Calculated properties

compound, space group, method, bandwidth of hyperbolic dispersion [eV], average imaginary part of the interband relative permittivity (800–2500 nm)
Zn5Ga3, Cmmm, r²SCAN, 0.00, 33